{"formula": "Ta2Co", "sg": "I4/mcm, tetragonal", "case": "Hf_Ta, 1 out of 16", "xc": "optB86b-vdW", "remark": "doubtful: it includes the strain energy of another functional's geometry", "substitution energy [eV]": 0.05}
{"formula": "AgPb4", "sg": "Ccce", "xc": "PBEsol", "volume [Å³ per atom]": 28.1}
{"formula": "magnesium cyanamide", "sg": "R-3m, rhombohedral", "case": "Ge_N, 1 out of 32", "xc": "PBEsol", "substitution energy [eV]": 6.39}
{"formula": "Sc4FeRh3", "sg": "I4/mmm", "case": "(100) surface, 8.9 Å film", "xc": "HSE06", "remark": "doubtful", "work function [eV]": 4.12}
{"formula": "dicobalt germanide(100) slab", "sg": "Pnma, orthorhombic", "case": "t_film = 4.9 Å", "xc": "PBEsol", "work function [eV]": 4.54}
{"formula": "La6In2N(111) slab", "sg": "Fm-3m, cubic", "case": "t_film = 5.8 Å", "xc": "r2SCAN+SOC", "work function [eV]": 2.90}
{"formula": "MgSc2Al9", "sg": "P4/mmm, tetragonal", "xc": "LDA", "density of states within about 0.4 eV of the Fermi level [states/eV per atom]": 0.387}
{"formula": "BeCdSSe", "sg": "P3m1, trigonal", "case": "neutral Be_Cd, 36 atoms per supercell, pure elements as reference", "xc": "r2SCAN", "formation energy [eV]": -0.80}
{"formula": "Sn2SbTe3Se", "sg": "C2, monoclinic", "xc": "r2SCAN", "mean distance from Se to its 4 nearest neighbours [Å]": 2.995, "mean distance from Te to its 4 nearest neighbours [Å]": 3.065}
{"formula": "Ti7VC2N6", "sg": "P1, triclinic", "xc": "r2SCAN", "density of states within about 0.4 eV of the Fermi level [states/eV per atom]": 0.401}
{"formula": "LaPdNiSb2", "sg": "P4/nmm, tetragonal", "case": "neutral Sb_Pd, 30 atoms per supercell, pure elements as reference", "xc": "vdW-DF2", "remark": "doubtful: it includes the strain energy of another functional's geometry", "formation energy [eV]": 3.39}
{"formula": "Sn4PtS10", "sg": "C2/m, monoclinic", "xc": "SevenNet-0+D3(BJ) (machine-learned potential)", "volume [Å³ per atom]": 21.4}
{"formula": "Sr2Cu4ZnSi3", "sg": "C222, orthorhombic", "case": "As_Si (4-fold site), 1 out of 9", "xc": "BLYP", "density of states within about 0.4 eV of the Fermi level [states/eV per atom]": 0.409}
{"formula": "Ti3Ge", "sg": "I4/mmm, tetragonal", "case": "Ga_Ge, 1 out of 9", "xc": "r2SCAN", "substitution energy [eV]": 0.24}
{"formula": "Hg3S2F2", "sg": "I2_13, cubic", "case": "O_F, 12.5% O substitution", "xc": "HSE06", "remark": "doubtful: the run may have ended in a false, metastable or unconverged electronic or spin state", "computed widest gap near the Fermi level [eV]": 1.615, "computed gap between filled and empty levels [eV]": 0.000}
{"formula": "Ti2V2C3N", "sg": "R-3m", "xc": "SevenNet-l3i5 (machine-learned potential)", "formation energy [eV per atom]": -0.92}
{"formula": "ScCoBN", "sg": "P4/nmm, tetragonal", "xc": "LDA", "density of states within about 0.4 eV of the Fermi level [states/eV per atom]": 0.363}
{"formula": "TaW2SnS8", "sg": "P3m1, trigonal", "case": "neutral Ta_W (site 2 of 2), 36 atoms per supercell, pure elements as reference", "xc": "rVV10", "formation energy [eV]": -1.06}
{"formula": "Hf2Zr2CN(100) slab", "sg": "Cmmm, orthorhombic", "case": "t_film = 3.8 Å", "xc": "r2SCAN", "surface energy [J/m²]": 2.24}
{"formula": "Ru2Rh2NiAl5", "sg": "P4mm, tetragonal", "xc": "PET-OMat-S (machine-learned potential)", "remark": "without LO-TO splitting", "highest zone-center phonon frequency [cm⁻¹]": 378}
{"formula": "NbSe2I2", "case": "neutral V_Se (site 1 of 2) in a sheet, supercell of 30 atoms", "xc": "r2SCAN", "remark": "doubtful", "electron affinity [eV]": 4.05}
{"formula": "SrCuSn2(001) slab", "sg": "Cmcm, orthorhombic", "case": "t_film = 4.5 Å", "xc": "HSEsol", "computed band gap [eV]": 0.00}
{"formula": "Cs2TeCl4Br2", "sg": "I4/mmm, tetragonal", "case": "neutral V_Br, supercell of 36 atoms", "xc": "r2SCAN", "net spin moment of the cell [μB]": 1, "largest spin moment on one atom [μB]": 0.336}
{"formula": "TiAl2", "sg": "I4_1/amd, tetragonal", "case": "Mg_Al (next to 8 Al and 4 Ti), 1 out of 16", "xc": "r2SCAN+SOC", "density of states within about 0.4 eV of the Fermi level [states/eV per atom]": 0.427}
{"formula": "TiMo2Se6", "sg": "P3m1, trigonal", "case": "As_Se (site 6 of 6), 1 out of 24", "xc": "r2SCAN+rVV10", "substitution energy [eV]": 1.48}
{"formula": "Ga6PAs2Sb3", "sg": "P1, triclinic", "case": "Si_Sb (site 3 of 3), 1 out of 6", "xc": "r2SCAN", "lattice constant a [Å]": 4.094, "lattice constant b [Å]": 7.132, "lattice constant c [Å]": 10.92, "mean distance from the doped site to its 4 nearest neighbours [Å]": 2.404, "change in volume per atom [%]": -2.777}
{"formula": "anti-NiAs-type niobium nitride", "xc": "r2SCAN+rVV10", "density of states within about 0.4 eV of the Fermi level [states/eV per atom]": 0.187}
{"formula": "BaFeN3(010) slab", "sg": "C2/m, monoclinic", "case": "t_film = 4.4 Å", "xc": "HSE06", "remark": "doubtful", "electron affinity [eV]": 2.55}
{"formula": "SrAuGa2Sn", "sg": "Imm2", "case": "(100) surface, 8.7 Å film", "xc": "r2SCAN", "surface energy [J/m²]": 0.74}
{"formula": "Y3MnAu5", "sg": "R-3, rhombohedral", "case": "Ga_Au (8-fold site), 1 out of 20", "xc": "r2SCAN", "density of states within about 0.4 eV of the Fermi level [states/eV per atom]": 0.546, "spin polarisation near the Fermi level [%]": -4.62, "net spin moment of the cell [μB]": 16.69, "largest spin moment on one atom [μB]": 4.316}
{"formula": "Ca4In3", "sg": "R-3, rhombohedral", "case": "neutral V_Ca (next to 8 Ca and 6 In), supercell size: 28 atoms, chemical potential limit: In-rich", "xc": "BLYP", "remark": "doubtful: it includes the strain energy of another functional's geometry", "formation energy [eV]": -0.69}
{"formula": "Mn2CoAl", "sg": "F-43m", "case": "Sb substituting for Al, 1 in 8", "xc": "AM05", "remark": "doubtful: it includes the strain energy of another functional's geometry", "substitution energy [eV]": 1.18}